InMgLaSe3 in Cmcm was studied in r²SCAN+rVV10, where its electron density of states mass equals 0.88 m_e, its effective density of conduction states at 300 K equals 2.1e+19 per cm³, its distance to the next conduction band equals 0.23 eV, its hole mass equals 0.69 m_e, its hole density of states mass equals 0.74 m_e and its effective density of valence states at 300 K equals 1.6e+19 per cm³.

Within r2SCAN meta-GGA, InIr2Sc6 in Immm is found to have a mean Bader basin volume (Sc) of 14.5 Å³, a mean Bader basin volume (Ir) of 33.0 Å³ and a mean Bader basin volume (In) of 40.0 Å³.